First-principles data

When HfV6P4 (P-6m2) is calculated with DFT-r2SCAN, the hafnium site moment is 0.10 μB.

We ran r²SCAN+rVV10 on C4H4Br2CuN8O6 (P21/c) and found that its copper site moment is 0.68 μB.

We ran r²SCAN+rVV10 on EuBi3O4Cl3 (I4mm) and found that its europium site moment is 6.48 μB.

When Mn₄Ni₁₅Pd (P4/mmm, no. 123) is calculated with DFT-r2SCAN, the palladium site moment is 0.27 μB.

When Y3Mg2TiS8 (R-3m) is calculated with DFT-r2SCAN, the titanium site moment is 0.81 μB.

We ran DFT-r2SCAN on Fe₆Zn₂C (P4/mmm, no. 123) and found that its zinc site moment is -0.10 μB and its carbon site moment is -0.18 μB.

When Mg₃₀AlVO₃₂ (P4/mmm, no. 123) is calculated with r²SCAN+U, the vanadium site moment is 2.23 μB.

When CrTi₄N₅ (I4/mmm, no. 139) is calculated with DFT-r2SCAN, the chromium site moment is 2.29 μB.